Task: estimate the HISS result for the (010) surface of CdHgZnSe3 (Cm) (10.5 Å film).
Answer: E$_{vac}$ − E$_{VBM}$ 6.4 eV

Q: What does r2SCAN+SOC give for Zr substituting for Ta in TaPt2Pd (Pmmn) (1 in 8)?
A: The density of electronic states g(E) within roughly 0.4 eV on either side of the Fermi level is 0.444 states/eV per atom.

Task: estimate the MS-B86bl result for B$_2$Fe$_2$OsZr (Cmmm).
Answer: ΔE$_f$ -0.4 eV per atom

Task: estimate the r²SCAN result for a neutral N interstitial in PtNi6Ge (P-6m2) (24-atom cell).
Answer: largest displacement magnitude among host-lattice atoms 0.109 Å